First-principles data

monoclinic As₂Se₃ (P2₁/c), O interstitial (Oᵢ) by DD-RSH-CAM => dNN(O–Se) at q = 0 1.77 Å, dNN(O–As) at q = -2 1.74 Å
wurtzite CdSe (P6₃mc), O interstitial (Oᵢ) by DD-RSH-CAM => dNN(O–Se) at q = +1 1.70 Å, dNN(O–Se) at q = 0 1.75 Å